Computed values

formula	symmetry	case	experiment	functional	remark	result
atomic oxygen adsorbed as a layer on Co/Si-terminated CoSi<sub>2</sub>(110)	-	A = 1.21 nm²	-	RPBE//rev-vdW-DF2	not checked against measurements; the surface itself rearranges; lies above a mixture of thinner and denser layers in rev-vdW-DF2; may be far too high, as forms that rebuild the surface were set aside	adsorbate formation energy averaged over the layer, 14.8 nm⁻², with the chemical potential set by O<sub>2</sub>(g) -2.93 eV
clean Si(001)-2×1	-	reaction BH3(g) → BH2* + H* (dissociative adsorption; BH2 goes to the Sb atom and H to the Si atom) at the two atoms of one dimer (bare Si and bare Sb), 2.36 nm² cell	-	r²SCAN+rVV10	this method missed its lab check on barriers; a higher saddle may lie on the way; other bonds change too	activation energy for the back reaction 0.87 eV
ordered Hf<sub>0.5</sub>Zr<sub>0.5</sub>O<sub>2</sub>	#7	Co replacing Hf (Co<sub>Hf</sub>), total magnetization (μB): 4 for q = -1, 3 for q = -2	-	HISS	such values missed their lab check	photoluminescence linewidth at 0 K for recombination of a conduction-band electron with the defect in charge state -1 0.60 eV
Be-doped Al<sub>0.75</sub>Sc<sub>0.25</sub>N in the planar-constrained layered hexagonal phase (6.25% cation substitution, compensating vacancies at 2.08% of N sites)	-	fully relaxed Al<sub>33</sub>Sc<sub>12</sub>Be<sub>3</sub>N<sub>47</sub> supercell, one special quasi-random structure	-	r²SCAN+rVV10	not checked against measurements	a-axis lattice parameter 3.389 Å; c-axis lattice parameter 4.233 Å
gas-phase dissociative ionization e⁻ + Cu(acac)(PF3) → Cu(acac) + PF3⁺ + 2 e⁻	-	acac: acetylacetonato	-	B2GP-PLYP-D3(BJ)//ωB97X-D3(BJ)	not checked against measurements	thermochemical threshold at 0 K 12.84 eV
pristine Ru(0001) against a methylated amorphous SiO<sub>2</sub> model of SiOCH bearing 2.8 Si-CH<sub>3</sub> and 1.4 OH groups per nm²	-	initial uptake of RuO4 after the inhibitor butanal (100 Pa; a full layer wherever it stays), precursor partial pressure 10 Pa	-	transition-state theory on optB88-vdW//r²SCAN+rVV10 (no better than guessing on published processes)	r2SCAN+rVV10 missed its lab check on sticking probabilities; first steps on ideal surfaces, not a film's selectivity; one patch of a glass that a learned potential made; the slab may have a lower form; this approach missed its lab check on selectivity; uptake on SiOCH may be too low	log10 uptake rate on Ru(0001) minus log10 uptake rate on SiOCH at 150 °C 12.0; log10 uptake rate on Ru(0001) minus log10 uptake rate on SiOCH at 250 °C 10.3; log10 uptake rate on Ru(0001) minus log10 uptake rate on SiOCH at 350 °C 8.7
initially bare α-quartz SiO2(0001), closed by siloxane bridges, after adsorbing 3.5 HCl per nm²	-	1.44 nm² cell	-	r²SCAN+rVV10	a rebuilt layer, which a real surface needn't reach; from a provisional projection	average ICOHP of the Cl-Si bonds for added Cl coordinated to 1 Si -7.81 eV; average covalent bond order ICOBI between Cl and Si for newly added Cl bonded to 1 Si 0.86
otherwise H-covered GaN(0001)	-	reaction SiH2(g) + NH2* → NH(SiH3)* (insertion in a surface bond) at a surface Ga atom, H on three top atoms in four, a neighbouring Ga bears H, 1.05 nm² cell	-	ωB97M-V//r²SCAN+rVV10	not checked against measurements; a structure isn't fully relaxed; the surface rearranged as it relaxed	adsorption energy before reaction (negative if bound) -3.85 eV; reaction energy from separated reactants to product -3.16 eV
indium gallium oxide (amorphous, 3 In per 1 Ga)	-	O atom (bonded to 4 In at 2.06 to 2.20 Å), melt-quench model no. 1, without defects	-	r²SCAN with semicore states	such values missed their lab check; a learned potential made the glass; the sign means little, as η is near 1	oxygen-17 quadrupolar coupling C_Q -1.27 MHz
IGZO	#160	Na replacing Ga (Na<sub>Ga</sub>), ordered approximant, 1e20 defects/cc, each with charge -2, excl. free-carrier scattering, directional avg.	-	PBEsol (partly with r²SCAN force constants) + T-matrix and Boltzmann transport	the same calculation in r2SCAN missed its lab check on dopants that give free carriers; the defect's scattering is probably a little low; the real, disordered material conducts heat much less well	lattice contribution to thermal conductivity at 300 K including boundary scattering with L<sub>b</sub> = 20 nm 4.86 W m-1 K-1; lattice contribution to thermal conductivity at 300 K including boundary scattering with L<sub>b</sub> = 100 nm 8.28 W m-1 K-1; lattice contribution to thermal conductivity at 300 K including boundary scattering with L<sub>b</sub> = 1000 nm 13.8 W m-1 K-1
MnP-type NiSi	Pnma	-	formation enthalpy -85.3 kJ/mol, or -0.442 eV/atom (298 K)	rev-vdW-DF2 in VASP	-	formation enthalpy -0.50 eV per atom
Si on C's site near the interface of SiO2 on the polar faces of 4H-SiC	-	6.4 Å into the 4H-SiC from interface 1, the Si face, (0001), of 4H-SiC against SiO2, at a site bonded to 4 Si	-	TASK	one site in one model; shallow levels aren't counted	stable charge state in the p-type limit (E<sub>F</sub> at the top of the 4H-SiC valence band) 1 e; defect charge state with the Fermi level at the conduction band edge of 4H-SiC 0.00 e
gas-phase dissociative ionization e⁻ + EtCOOH → CH3CH2CO⁺ + OH + 2 e⁻	-	parent molecule: propionic acid	-	ωB97M-V//ωB97X-D3(BJ)	-	thermochemical threshold at 0 K 11.38 eV
ZB AlN containing 33.3% zinc and 16.7% tantalum (cation basis)	-	fully relaxed Al<sub>24</sub>Zn<sub>16</sub>Ta<sub>8</sub>N<sub>48</sub> supercell, one special quasi-random structure	-	DFT (PBEsol)	the same calculation in HSE06 missed its lab check	calculated energy band gap (counting any defect levels) 0.61 eV
Mo substituting for Si at the coincidence interface of tetragonal MoSi2(110) with bcc Ta(110)	-	antisite density one per 1.06 nm², 3:7 coincidence cell, 24.7° rotation, Ta strained by 1.4% and -3.1%	-	DFT (PBEsol)	not checked against measurements; an idealized interface, with no sites tried inside the Ta	ΔE<sub>seg</sub> for the lowest-energy segregation site, bulk MoSi<sub>2</sub> substitutional reference (negative = attractive) -2.15 eV
adsorbed CH<sub>3</sub>C(C)C(CH<sub>2</sub>)CH<sub>3</sub> on Ru(10-15)	-	-	-	rev-vdW-DF2	-	shortest C–Ru bond length between adsorbate and surface 1.99 Å; longest C-C bond length in the adsorbate 1.52 Å; d(C–H) in the adsorbate 1.14 Å
Al-Ca compound Al<sub>4</sub>Ca	#139	vacancy-mediated Al self-diffusion jump, initial site Al 4d, final site Al 4e, d = 2.65 Å, fractional (Δx, Δy, Δz) = (0, 0.5, 0.14)	-	RPBE + a wind-force scattering model	the same calculation in r2SCAN missed its lab check; the scattering model may not suit this case	K (= Z*<sub>w</sub>·ρ, j ∥ jump direction, negative along the electron flow) -92 uOhm cm
hexagonal vanadium diboride	-	grain-boundary-free, perfectly rough surfaces (p = 0), orientationally averaged	-	r²SCAN + a Boltzmann size-effect model	not checked against measurements; its bulk resistivity comes from a calculation that missed its lab check	ρ(295 K) of a square wire, w = h = 5 nm 22.4 uOhm cm; ρ(295 K) of a square wire, w = h = 10 nm 15.1 uOhm cm; ρ(295 K) of a square wire, w = h = 20 nm 11.4 uOhm cm; ρ(295 K) of a square wire, w = h = 50 nm 9.30 uOhm cm
gas-phase dissociative electron attachment e⁻ + ZrCl3(OPh) → ZrCl2(OPh) + Cl⁻	-	-	-	ωB97M-V//ωB97X-D3(BJ)	not checked against measurements	thermochemical threshold at 0 K 1.37 eV
helium–cesium neutral-atom pair in isolation	-	head-on impact, CM-frame energies, lowest electronic state obtained	-	scalar-relativistic ωB97M-V	not checked against measurements	minimum interatomic separation R<sub>min</sub> in a collision at 1 eV 2.099 Å; minimum interatomic separation R<sub>min</sub> in a collision at 3 eV 1.765 Å; minimum interatomic separation R<sub>min</sub> in a collision at 10 eV 1.384 Å; minimum interatomic separation R<sub>min</sub> in a collision at 30 eV 1.031 Å; minimum interatomic separation R<sub>min</sub> in a collision at 100 eV 0.720 Å; minimum interatomic separation R<sub>min</sub> in a collision at 300 eV 0.4879 Å
ScAl7N8	Cm	Be on Al's site, an ordered alloy, on the 2a site with 4 N neighbours at a mean 1.91 Å, with the pure elements as reservoirs	-	r²SCAN with HSE06 band edges	not checked against measurements	formation energy with the Fermi level at midgap 2.04 eV; lowest-formation-energy charge state at midgap -1 e
aqueous [Ru(NH3)(OH)(H2O)4]⁺	-	octahedral, singlet	-	B3LYP-D4/C-PCM with no outer waters	-	O–H bond length for the most positively charged H 0.971 Å; zero point energy E<sub>ZP</sub> 396.6 kJ mol⁻¹; co-ordination number of the ruthenium centre 6
β-Si<sub>3</sub>N<sub>4</sub>(0001) surface with 6.0 NH<sub>2</sub>/nm² and 6.0 NH/nm²	-	reaction N-H* + SiHCl3 → N-SiCl3* + H2 (first ligand exchange), simulation cell of area 1.50 nm²	-	transition-state theory on rev-vdW-DF2//r²SCAN+rVV10	r2SCAN+rVV10 missed its lab check on barriers	log10 of the first-order rate constant in s⁻¹ for barrier crossing from the adsorbed state at 300 °C 2.1; log10 of the first-order rate constant in s⁻¹ for barrier crossing from the adsorbed state at 400 °C 3.5
breakup of surface-bound SiBr<sub>2</sub> into surface-bound SiBr and Br fragments on (021)-oriented, Si-terminated C49 TiSi<sub>2</sub> (crystal axes chosen so that a < c < b)	-	-	-	harmonic transition-state theory on rev-vdW-DF2	this method missed its lab check on barriers; the surface itself rearranges	log10 k<sub>f</sub>(200 °C) in s⁻¹ 10.3; log10 k<sub>f</sub>(300 °C) in s⁻¹ 10.7; log10 k<sub>f</sub>(400 °C) in s⁻¹ 11.0; log10(k<sub>rev</sub>/s⁻¹) at 300 °C, per site at unit coverages 3.5; log10 of the reactive sticking coefficient at 300 °C 0.0
NiAl	Pm-3m	free-standing 1.07 nm thick (111) film, 13 atomic layers, both faces Al-terminated, with 7.1 O atoms/nm² adsorbed in an ordered layer on the top face, 300 K, current along [1-21]	-	RPBE on rescaled r²SCAN geometries	not checked against measurements	G<sub>ball</sub>/W (ΔE<sub>F</sub> = -0.2 eV) 6.54 G₀/nm; G<sub>ball</sub>/W (ΔE<sub>F</sub> = -0.1 eV) 7.22 G₀/nm; G<sub>ball</sub>/W (ΔE<sub>F</sub> = +0.1 eV) 6.46 G₀/nm; G<sub>ball</sub>/W (ΔE<sub>F</sub> = +0.2 eV) 6.80 G₀/nm
Ba-doped Sr<sub>3</sub>Ti<sub>2</sub>O<sub>7</sub> (Ruddlesden-Popper phase, 4 Sr replaced per 2 formula units)	-	lowest arrangement found, stress-free, space group Fmm2	-	HSE06 on r²SCAN+rVV10 geometries	not checked against measurements	calculated energy band gap 3.63 eV
SnCl4 adsorbed on bare Ir(111)	-	coverage 0.98 per nm², intact	-	rev-vdW-DF2	partly dissociated, with a bond stretched by over 18%; at best metastable, as a reacted form is lower in r2SCAN+rVV10	shortest bond from adsorbate Sn to surface Ir 2.66 Å
splitting of adsorbed Si<sub>2</sub>Cl<sub>6</sub> into adsorbed SiCl<sub>2</sub>SiCl<sub>3</sub> and one chlorine adatom on the silicon-terminated (210) face of TiSi (axis lengths b < c < a)	-	-	-	harmonic transition-state theory on RPBE//rev-vdW-DF2	DFT didn't follow the whole path; the saddle is mainly another motion than the bond's breaking; the reactant is unbound in this method, so this means little	log10 k<sub>f</sub>(200 °C) in s⁻¹ 9.5; log10 k<sub>f</sub>(300 °C) in s⁻¹ 10.0; log10 k<sub>f</sub>(400 °C) in s⁻¹ 10.4
monoclinic hafnium(IV) oxide	-	Fe replacing Hf (Fe<sub>Hf</sub>), global-minimum configuration found for each charge state	-	r2SCAN meta-GGA	not checked against measurements	(2−/−) charge transition level above the VBM 3.12 eV; pressure coefficient of the energy separation from the VBM up to the (-1/-2) level 31 meV/GPa; pressure dependence of the (-1/-2) level depth below E<sub>C</sub>, d(E<sub>C</sub> − E<sub>T</sub>)/dP -25 meV/GPa
the second intermediate in the aqueous cleavage of the Si-Si bond of Si(SiH3)(CH3)(OH)-SiH3 (a cluster model of silicon with carbon) by OH⁻	-	3 further explicit waters, etchant at 1 mol/L, associative path; at this point: with the bond broken and a new group on the center	-	B3LYP-D4/C-PCM	-	Si-Si bond distance (bond to the leaving group) 4.091 Å
Ta in place of one Pt atom 4.6 Å below the Pt(111) surface	-	-	-	r²SCAN+rVV10 on rescaled rev-vdW-DF2 geometries	the same calculation in rev-vdW-DF2 missed its lab check on pure metals	E<sub>f</sub>(Ta_Pt) with respect to solid Ta and Pt -3.85 eV
the gas-phase reaction Mo(EtCp)(CO)2(NO) + NH3 → Mo(NH2)(CO)2(NO) + EtCpH	-	-	-	CCSD(T)//PBE0-D3(BJ)	not checked against measurements; the saddle lies below the separated products; the barrier from the reactants' complex may be much higher	H<sub>TS</sub> − ΣH(separated reactants) at 298 K, one step 175.4 kJ mol⁻¹